Calculated properties

r2SCAN on HSE06 geometries gives a C–Y defect pair (C_O–Y_Hf) in baddeleyite-type HfO2 (charge +2, spin 1/2, on the O site with 3 Hf at a mean 2.08 Å, about C1 symmetry, nucleus: Hf with 7 O at 2.09 to 2.20 Å, 2.92 Å from the atom with the most spin) (remark: the isotropic part lacks core polarization) an isotropic hyperfine coupling constant of ¹⁷⁷Hf of 20.2 MHz and a ¹⁷⁷Hf dipolar HFC A_dip (A∥ = A_iso + 2A_dip) of 2.04 MHz.